Computed values

Task: estimate the PBE+U result for MnAlO3 (P-1).
Answer: largest local spin magnetic moment μ_spin 3.789 μB

Task: estimate the HSE06 result for a neutral Si vacancy (site 8 of 8) in GeSi2 (Cm) (36-atom cell).
Answer: largest local spin magnetic moment μ_spin 0.000 μB

Q: What does LDA give for LiMnPO4 (I-4)?
A: The largest local spin magnetic moment μ_spin is 4.529 μB.
In the lab, LiMnPO4 (olivine, Pnma) shows an ordered moment of 5.2 μB (for Mn, neutron diffraction).

Q: What does PBEsol give for a tungsten dopant on a tantalum site in TaScO₄ (I4₁md) (1 in 6) (remark: doubtful)?
A: The largest local spin magnetic moment μ_spin is 0.599 μB.